First-principles data

| Formula | Case | Functional | Remark | Result |
|---|---|---|---|---|
| interstitial F in loosely packed, low-density amorphous InGaZnO4 (5.53 g/cm³) | at a site where it rests at charge -1 as a fluoride ion, with F bonded to Ga at 2.04 Å, In at 2.31 Å, Fermi level at the conduction band minimum, against ½F2 | DD-PBE0 | a learned potential made the glass; not checked against measurements; one site in one model | formation energy (charge -1) -3.55 eV |
| C(CH3)CH2CH2CH2CH2 ring adsorbed on Rh(111) | - | r2SCAN+rVV10//rev-vdW-DF2 | the same calculation in rev-vdW-DF2 missed its lab check; some starts fell apart, so it may be short-lived; the slab's lower magnetic state isn't used | formation energy (against CH4(g) and H2(g)) 4.14 eV |
| Cl on O's site in amorphous In-Ga-Zn oxide (In:Ga:Zn = 2:2:1) | at an O site originally bonded to Ga at 1.83 Å, Ga at 1.87 Å, In at 2.19 Å, Fermi level at the conduction band minimum, against ½Cl2 and ½O2 | DD-PBE0 | a learned potential made the glass; not checked against measurements; one site in one model | formation energy (charge +1) 3.48 eV; formation energy (charge -1) 3.23 eV |
| CH3NCH/Ru(0001) | - | optB88-vdW//rev-vdW-DF2 | the same calculation in rev-vdW-DF2 missed its lab check | formation energy (against CH4(g), NH3(g) and H2(g)) 1.26 eV |
| oxygen interstitial defect in a-Ga-Zn-O, Ga/Zn = 1/2 | at a site where it rests at charge 0 as a peroxide ion, with O bonded to Zn at 1.92 Å, Zn at 2.08 Å, and O bonded to Ga at 1.88 Å, Zn at 2.03 Å, Fermi level at the conduction band minimum, against ½O2 | DFT-r2SCAN | a learned potential made the glass; not checked against measurements, and a related check on crystals missed; one site in one model; includes a lasting rearrangement of the glass | formation energy (charge -2) -1.50 eV |
| near-interfacial H_i defect in an a-ZrO2/a-Al2O3 stack | 0.6 Å into the amorphous Al2O3 from interface 1, bonded to 1 O at charge +1, bonded to 1 Al + 1 Zr at charge -1, Fermi level at the VBM of amorphous ZrO2, against H2 molecules | HISS | one site in one model; the H stays a proton, with its electrons on the stack's own atoms; not checked against measurements | formation energy (charge 0) 1.45 eV |
| NH/W(110) | - | optB88-vdW//rev-vdW-DF2 | the same calculation in rev-vdW-DF2 missed its lab check | formation energy (against NH3(g) and H2(g)) -1.60 eV |
| the Ir vacancy on fcc Ir(311) | in a larger cell of 165 sites, ideal cut | RPBE | not checked against measurements | formation energy (against the bulk) 0.54 eV |
| CH3N(CH)CH2CN(CH3)CH3 adsorbed on Co(0001) | - | optB88-vdW//rev-vdW-DF2 | the same calculation in rev-vdW-DF2 missed its lab check | formation energy (against CH4(g), NH3(g) and H2(g)) 5.85 eV |
| interstitial H near the interface of amorphous HfO2 on amorphous In3GaZn2O8 | 0.8 Å into the amorphous In3GaZn2O8 from interface 2, bonded to 1 O at charge +1, bonded to 1 In at charge -1, Fermi level at the VBM of amorphous In3GaZn2O8, against H2 molecules | DFT-r2SCAN | one site in one model; not checked against measurements | formation energy (charge +1) -2.08 eV; formation energy (charge -1) 3.25 eV |
| oxygen interstitial defect in a-In-Ga-O, In/Ga = 2/1 | at a site where it rests at charge 0 as a peroxide ion, with O bonded to Ga at 2.03 Å, In at 2.17 Å, In at 2.58 Å, and O bonded to Ga at 2.13 Å, In at 2.23 Å, Fermi level at the conduction band minimum, against ½O2 | DFT-HSE06 | a learned potential made the glass; not checked against measurements, and a related check on crystals missed; a single hole may be bound too weakly; one site in one model | formation energy (charge -1) 0.97 eV |
| atomic Si adsorbed on Si-terminated Mo3Si(110) | - | r2SCAN+rVV10//rev-vdW-DF2 | the same calculation in rev-vdW-DF2 missed its lab check | formation energy (against SiH4(g) and H2(g)) -0.52 eV |
| Ta(CH3O)2* on Si-terminated TaSi2(10-12) | - | optB88-vdW//rev-vdW-DF2 | the same calculation in rev-vdW-DF2 missed its lab check | formation energy (against Ta(s), CH4(g), H2O(g) and H2(g)) -0.56 eV |
| SiH2I on Si-terminated tetragonal MoSi2(112) with 12.1 preadsorbed O atoms per nm² | 1.24 nm² cell | optB88-vdW//rev-vdW-DF2 | the same calculation in rev-vdW-DF2 missed its lab check on clean surfaces; the surface itself rearranges; the layer has a lower arrangement that the search missed; may include a further rebuilding of the surface | formation energy (against SiH4(g), HI(g) and H2(g)) -1.34 eV; change in adsorption energy from the clean surface (positive if weaker) 0.44 eV |
| CHOH* on Si-terminated CoSi2(111) | - | r2SCAN+rVV10//rev-vdW-DF2 | the same calculation in rev-vdW-DF2 missed its lab check | formation energy (against CH4(g), H2O(g) and H2(g)) 1.60 eV |
| cyclo[CH2CHCHCHCHCHCHCH]* on Si-terminated PtSi(011) (lattice axes b < a < c) | - | optB88-vdW//rev-vdW-DF2 | the same calculation in rev-vdW-DF2 missed its lab check | formation energy (against CH4(g) and H2(g)) 7.50 eV |
| N on O's site in amorphous In-Ga-Zn oxide (In:Ga:Zn = 4:1:1) | at an O site originally bonded to Ga at 1.85 Å, Ga at 1.87 Å, In at 2.13 Å, Fermi level at the conduction band minimum, against ½N2 and ½O2 | DD-PBE0 | a learned potential made the glass; not checked against measurements, and a related check on crystals missed; one site in one model | formation energy (charge +1) 5.95 eV; formation energy (charge -1) 3.97 eV |
| CH2C(O)N/Cu(111) | - | r2SCAN+rVV10//rev-vdW-DF2 | the same calculation in rev-vdW-DF2 missed its lab check | formation energy (against CH4(g), NH3(g), H2O(g) and H2(g)) 4.23 eV |
| near-interfacial H_i defect in an a-Al2O3/a-InGaZn4O7 stack | 1.1 Å into the amorphous Al2O3 from interface 1, bonded to 1 O at charge +1, bonded to 1 Ga + 1 Zn at charge -1, Fermi level at the VBM of amorphous InGaZn4O7, against H2 molecules | DFT-r2SCAN | one site in one model; its depth differs with its charge; not checked against measurements | formation energy (charge -1) 3.17 eV |
| SiClCH3* on Si-terminated NbSi2(10-12) | - | RPBE//rev-vdW-DF2 | the same calculation in rev-vdW-DF2 missed its lab check | formation energy (against CH4(g), SiH4(g), HCl(g) and H2(g)) -0.47 eV |
| Mo(CH3C(O)CC(CH3)O)* on Mo(110) | - | rev-vdW-DF2 | this method missed its lab check | formation energy (against Mo(s), CH4(g), H2O(g) and H2(g)) 3.83 eV |
| chlorine interstitial defect in a-In-Zn-O, In/Zn = 1/1 | at a site where it rests at charge -1 as a chloride ion, with Cl bonded to In at 2.41 Å, Zn at 2.61 Å, Zn at 2.80 Å, Fermi level at the conduction band minimum, against ½Cl2 | HSE06 (relaxed in HSE06) | a learned potential made the glass; not checked against measurements; one site in one model | formation energy (charge -1) -0.91 eV |
| O vacancy binding two H atoms in amorphous In-Zn-O (In:Zn = 1:3) | mean over sites, Fermi level at the conduction band minimum, against ½O2 and ½H2 | DFT-r2SCAN | a learned potential made the glass; not checked against measurements | formation energy (charge +2) 1.90 eV; formation energy (charge 0) 3.82 eV |
| nitrogen-on-oxygen substitutional defect in amorphous indium-gallium-zinc oxide (In:Ga:Zn molar ratio of 2:3:1) | at an O site originally bonded to Ga at 1.94 Å, Ga at 2.06 Å, In at 2.23 Å, In at 2.37 Å, Fermi level at the conduction band minimum, against ½N2 and ½O2 | DD-PBE0 | a learned potential made the glass; not checked against measurements, and a related check on crystals missed; a single hole may be bound too weakly; one site in one model | formation energy (charge 0) 4.79 eV |